Calculated properties

We ran r2SCAN+rVV10 on a neutral S monovacancy (site 2 of 3) in NiCo₃As₃S₅ [R3] (24-site supercell) and found that its mean density of states in a window of roughly ±0.4 eV centred on EF is 0.423 states/eV per atom.

We ran HSE06 on AlV₇ [Cmmm] and found that its mean density of states in a window of roughly ±0.4 eV centred on EF is 0.859 states/eV per atom.

When Au substituting for Cu in CoNi2Cu [P4/mmm] (1 in 8) is calculated with r2SCAN, the mean density of states in a window of roughly ±0.4 eV centred on EF is 0.815 states/eV per atom, the degree of spin polarisation around EF is -64.59 %, the total spin magnetic moment of the cell is 24.93 μB and the largest local spin magnetic moment μ_spin is 2.025 μB.

We ran PBEsol on the neutral Pt self-interstitial in Al₂Pt₄LaMg [R-3m] (32-site supercell) and found that its mean density of states in a window of roughly ±0.4 eV centred on EF is 0.387 states/eV per atom.

When ZnLa₃N [R-3c] is calculated with HSE06, the mean density of states in a window of roughly ±0.4 eV centred on EF is 0.415 states/eV per atom.

When a Ni dopant on a Co site in CoRhV₆ [Pm-3] (1 out of 4) is calculated with HSE06, the mean density of states in a window of roughly ±0.4 eV centred on EF is 0.590 states/eV per atom.

When a Li dopant on a Pt site in 1T-PtSe₂ [P-3m1] (1 out of 9) is calculated with r2SCAN+rVV10, the mean density of states in a window of roughly ±0.4 eV centred on EF is 0.287 states/eV per atom.

When TiW2Mn [F-43m] is calculated with optB88-vdW, the mean density of states in a window of roughly ±0.4 eV centred on EF is 0.684 states/eV per atom.

When fcc Ir [Fm-3m] is calculated with rSCAN, the mean density of states in a window of roughly ±0.4 eV centred on EF is 0.911 states/eV per atom.

We ran AM05 on a Pd dopant on a Ti site in Al₂Ti [I4₁/amd] (1 out of 8) and found that its mean density of states in a window of roughly ±0.4 eV centred on EF is 0.480 states/eV per atom.

We ran PBEsol on a neutral Ti-on-Rh antisite defect in Co₂RhTi [P4/mmm] (32-site supercell) and found that its mean density of states in a window of roughly ±0.4 eV centred on EF is 1.225 states/eV per atom.

When a neutral Pt-on-Y antisite defect (next to 5 Ga and 2 Pt) in Ga₃PtY₄ [Cm] (32-site supercell) is calculated with r2SCAN, the mean density of states in a window of roughly ±0.4 eV centred on EF is 0.655 states/eV per atom.

When a P dopant on a N site (site 6 of 7) in Mo₆Nb₂CN₇ [P3m1] (x_P = 14.3%) is calculated with mBEEF, the mean density of states in a window of roughly ±0.4 eV centred on EF is 0.349 states/eV per atom.

When a La dopant on a Sr site in tetragonal CuSrO₂ (1 out of 8) is calculated with SOGGA, the mean density of states in a window of roughly ±0.4 eV centred on EF is 0.171 states/eV per atom.

When ZnMoZrHf [P4mm] is calculated with HISS, the mean density of states in a window of roughly ±0.4 eV centred on EF is 0.692 states/eV per atom.

We ran r2SCAN+SOC on a Ta dopant on a Hf site (next to 6 C) in NbHf₄C₄N [R-3m] (1 out of 16) and found that its mean density of states in a window of roughly ±0.4 eV centred on EF is 0.226 states/eV per atom.

When Cu substituting for Hg in CdHgOSe [Pca21] (1 in 8) is calculated with PBEsol, the mean density of states in a window of roughly ±0.4 eV centred on EF is 0.264 states/eV per atom, the degree of spin polarisation around EF is -7.67 %, the total spin magnetic moment of the cell is 0.780 μB and the largest local spin magnetic moment μ_spin is 0.247 μB.

We ran HSE06 on a Ni dopant on a Ga site in GaCr₂C MAX phase [P6₃/mmc] (1 out of 8) and found that its mean density of states in a window of roughly ±0.4 eV centred on EF is 0.443 states/eV per atom.

We ran r2SCAN on a Co dopant on a Pt site (next to 8 Al, 1 Cu, 4 Ni and 1 Pt) in Al₆CuNi₃Pt₂ [Cm] (1 out of 6) and found that its mean density of states in a window of roughly ±0.4 eV centred on EF is 0.339 states/eV per atom.

We ran HISS on Hf3TaSe8 [P-3m1] and found that its mean density of states in a window of roughly ±0.4 eV centred on EF is 0.196 states/eV per atom.

We ran WC on a Sn dopant on a Co site (6-fold site) in Co₇Ti₄Ge₆ [Im-3m] (1 out of 14) and found that its mean density of states in a window of roughly ±0.4 eV centred on EF is 0.928 states/eV per atom and its largest local spin magnetic moment μ_spin is 0.000 μB.

We ran OFR2 on a neutral O monovacancy (site 2 of 3) in OsSr₃O₆ [P-1] (30-site supercell) and found that its mean density of states in a window of roughly ±0.4 eV centred on EF is 0.273 states/eV per atom, its degree of spin polarisation around EF is 86.98 %, its total spin magnetic moment of the cell is 8 μB and its largest local spin magnetic moment μ_spin is 1.808 μB.

We ran r2SCAN on D019 MoCo3 [P63/mmc] and found that its mean density of states in a window of roughly ±0.4 eV centred on EF is 0.712 states/eV per atom, its degree of spin polarisation around EF is 1.70 % and its largest local spin magnetic moment μ_spin is 0.817 μB.

When a B dopant on a Si site (site 2 of 2) in Nb₂ZrSi₂C₅ [P3m1] (1 out of 8) is calculated with OFR2, the mean density of states in a window of roughly ±0.4 eV centred on EF is 0.262 states/eV per atom.

When Ga₄AgIn₃S₈ [P4/m] is calculated with PBEsol, the mean density of states in a window of roughly ±0.4 eV centred on EF is 0.083 states/eV per atom and the mixing energy relative to InGaS₂ and AgGaS₂ in the I4/mcm structure is 17.31 meV atom⁻¹.

We ran r2SCAN+SOC on Pd₄Pt₅IrSi₅ [C2] (dopants close together) and found that its mean density of states in a window of roughly ±0.4 eV centred on EF is 0.312 states/eV per atom.

When MoTa₂N₃ [P-62m] is calculated with LDA, the mean density of states in a window of roughly ±0.4 eV centred on EF is 0.561 states/eV per atom.

We ran r2SCAN+D3(BJ) on AgCu2 [Cm] and found that its mean density of states in a window of roughly ±0.4 eV centred on EF is 0.280 states/eV per atom.

We ran PBEsol on a neutral V-on-Ta antisite (site 2 of 3) in VTaC2 [P4mm] (48-atom cell) and found that its mean density of states in a window of roughly ±0.4 eV centred on EF is 0.458 states/eV per atom.

We ran HSE06 on RuCoSrGe₂ [I-4m2] and found that its mean density of states in a window of roughly ±0.4 eV centred on EF is 0.357 states/eV per atom.

We ran r2SCAN+SOC on a neutral Ti monovacancy (site 3 of 4) in BiInTi₆ [Amm2] (32-site supercell) and found that its mean density of states in a window of roughly ±0.4 eV centred on EF is 1.176 states/eV per atom.

We ran r2SCAN on a neutral Pd monovacancy in Sn₁₂AuPd₆ [R-3] (38-site supercell) and found that its mean density of states in a window of roughly ±0.4 eV centred on EF is 0.450 states/eV per atom.